Simulation summary

intermetallic Ni2AuCuSn4 [P-3m1] by LDA (VWN) => density of states within about 0.2 eV of the Fermi energy 0.441 states/eV per atom